Computed values

According to r2SCAN with a full core hole, an O atom (of a hydroxyl; neighbours Ga at 1.86 Å (which has 4 O), Zn at 1.93 Å (4 O); H at 1.001 Å; 1.0 Å from the defect) at interstitial H (charge +1; as a hydroxyl; nearest metals Zn at 2.3 Å, Ga at 2.4 Å, Zn at 2.6 Å, Zn at 2.8 Å and Ga at 3.1 Å) in Ga-Zn-O in the amorphous phase (Ga:Zn at. ratio 2:1) (1 eV broadening, energy scale calibrated to ZnO's measured peak) (remark: not checked against measurements; a learned potential made the glass) has a peak cross-section of the O K-edge absorption (the only peak) of 1.50 Mb. At the LAK with a full core hole on r2SCAN geometries level, an O atom (neighbours Ga at 1.84 Å (which has 4 O), Ga at 1.91 Å (5 O), Ga at 1.98 Å (5 O)) in Ga-Zn-O in the amorphous phase (Ga:Zn at. ratio 5:1) (defect-free, quenched sample 5, 1 eV broadening, energy scale calibrated to ZnO's measured peak) (remark: not checked against measurements; a learned potential made the glass) shows a peak cross-section of the O K-edge absorption (1st of 3 peaks) of 1.56 Mb, a peak cross-section of the O K-edge absorption (2nd of 3 peaks) of 0.54 Mb and a peak cross-section of the O K-edge absorption (3rd of 3 peaks) of 0.53 Mb. At the LAK with a full core hole on r2SCAN geometries level, an O atom (neighbours Ga at 1.89 Å (which has 5 O), In at 2.16 Å (5 O), In at 2.26 Å (5 O), In at 2.26 Å (6 O)) in InGaZnO4 (amorphous, low density, 5.24 g/cm³) (defect-free, quenched sample 6, 1 eV broadening, energy scale calibrated to ZnO's measured peak) (remark: not checked against measurements; a learned potential made the glass) shows a peak cross-section of the O K-edge absorption (1st of 2 peaks) of 1.07 Mb and a peak cross-section of the O K-edge absorption (2nd of 2 peaks) of 0.96 Mb. According to r2SCAN with half a core hole, an O atom (neighbours Ga at 1.86 Å (which has 4 O), In at 2.17 Å (5 O), In at 2.22 Å (7 O), In at 2.41 Å (7 O)) in In-Ga-O in the amorphous phase (In:Ga at. ratio 2:1) (defect-free, quenched sample 4, 1 eV broadening, energy scale calibrated to ZnO's measured peak) (remark: not checked against measurements; a learned potential made the glass) has a peak cross-section of the O K-edge absorption (1st of 2 peaks) of 1.09 Mb and a peak cross-section of the O K-edge absorption (2nd of 2 peaks) of 1.27 Mb. According to LAK with a full core hole on r2SCAN geometries, an O atom (neighbours Zn at 1.99 Å (which has 4 O), In at 2.09 Å (6 O), In at 2.11 Å (5 O), In at 2.43 Å (6 O)) in In-Zn-O in the amorphous phase (In:Zn at. ratio 1:2) (defect-free, quenched sample 7, 1 eV broadening, energy scale calibrated to ZnO's measured peak) (remark: not checked against measurements; a learned potential made the glass) has a peak cross-section of the O K-edge absorption (1st of 3 peaks) of 0.74 Mb, a peak cross-section of the O K-edge absorption (2nd of 3 peaks) of 0.91 Mb and a peak cross-section of the O K-edge absorption (3rd of 3 peaks) of 0.40 Mb. According to LAK with a full core hole on r2SCAN geometries, an O atom (neighbours Ga at 1.89 Å (which has 4 O), Zn at 1.97 Å (4 O), In at 2.13 Å (5 O), In at 2.21 Å (5 O); 2.91 Å from the defect) at an O vacancy (charge +2; the missing O was bonded to 1 In, 1 Ga and 2 Zn; nearest metals Zn at 2.1 Å, In at 2.5 Å, Ga at 2.6 Å, Zn at 2.7 Å and Zn at 3.5 Å) in amorphous In-Ga-Zn-O (In:Ga:Zn = 4:2:3) (1 eV broadening, energy scale calibrated to ZnO's measured peak) (remark: not checked against measurements; a learned potential made the glass; includes a lasting rearrangement of the glass) has a peak cross-section of the O K-edge absorption (the only peak) of 1.24 Mb. At the r2SCAN with a full core hole level, the mean spectrum of 56 random O atoms in amorphous In-Ga-Zn-O (In:Ga:Zn = 2:1:3) (defect-free, 1 eV broadening, energy scale calibrated to ZnO's measured peak) (remark: not checked against measurements; a learned potential made the glass) shows a peak cross-section of the O K-edge absorption (the only peak) of 0.94 Mb. According to r2SCAN with half a core hole, an O atom (neighbours Zn at 1.92 Å (which has 4 O), Zn at 1.95 Å (3 O), Zn at 2.04 Å (4 O), Zn at 2.08 Å (4 O); 3.32 Å from the defect) at an O vacancy (charge 0; the missing O was bonded to 1 In and 3 Zn; nearest metals Zn at 1.7 Å, In at 1.8 Å, Zn at 2.1 Å, Zn at 2.2 Å and Zn at 3.2 Å) in In-Zn-O in the amorphous phase (In:Zn at. ratio 1:5) (1 eV broadening, energy scale calibrated to ZnO's measured peak) (remark: not checked against measurements; a learned potential made the glass; includes a lasting rearrangement of the glass) has a peak cross-section of the O K-edge absorption (1st of 2 peaks) of 1.14 Mb and a peak cross-section of the O K-edge absorption (2nd of 2 peaks) of 0.59 Mb.